DFT results

With vdW-DF2, we obtain for TDMAH adsorbed on clean Pt(111) (molecular adsorption, coverage 0.94 nm⁻²) a minimum Hf-Pt distance between adsorbate Hf and surface Pt of 2.92 Å.